compound  case  functional  remark  result
amorphous SiO2 surface bearing 4.1 OH groups per nm²  reaction O-H* + MoCl5 → O-MoCl4* + HCl at a full inhibitor layer of butylphosphonic acid (bound by BuPO3H2 + OH* → PC4H10O3* + H2O; 3.4 per nm²), 1.45 nm² slab cell, gas phase at 10 Pa  transition-state theory on HSE06-D3(BJ)//r2SCAN+rVV10  not checked against measurements; a higher saddle may lie on the way; from a constrained structure, not a true saddle; one patch of a glass that a learned potential made; the slab has a lower form; with estimated vibrations  log10 of the rate constant from the adsorbed state in s⁻¹ at 400 °C -10.9
OH-terminated a-InGaZnO4 (rearranged) after substitution of Br for 3.4 OH per nm²  removal of one surface atom as GaBr3(g), 1.16 nm² slab cell  rev-vdW-DF2//r2SCAN+rVV10  not checked against measurements; a rebuilt layer, which a real surface needn't reach; an upper bound; one patch of a glass that a learned potential made  removal energy at the easiest site found, with any ligands taken from the surface 4.86 eV